Compound; Space group; Case; Theory; Result
Hf2SSe2Te; No. 156; under uniaxial strain of +0.75% in the [11-20] direction; r2SCAN+D3(BJ); "lattice constant a 3.772 Å; lattice constant c 12.57 Å; density 7.200 g/cm³; mean distance to the nearest neighbour 2.659 Å; shortest distance from Se to its first shell of neighbours 2.645 Å; longest distance from Se to its first shell of neighbours 2.691 Å"
IrTiGeSi; No. 99; -; r2SCAN+SOC; energy of formation -0.4 eV/atom
ZrBi2CaO6; No. 146; under 1.5 GPa pressure; r2SCAN meta-GGA; change in volume -2.107 %
MoNbSe3Te; No. 156; -2% biaxial strain parallel to (0001); r2SCAN+D3(BJ); calculated band gap 0.0 eV